First-principles data

- cesium tin(IV) iodide double perovskite: r2SCAN+rVV10 shifted to the HSE06 gap long-wavelength refractive index 2.19, high-frequency relative permittivity 4.81, refractive index n (λ = 589 nm) 2.21, direct absorption edge (α = 1 μm⁻¹) 1.26 eV, calculated absorption onset relative to the band gap 0.49 eV, direct absorption edge (α = 10 μm⁻¹) 2.25 eV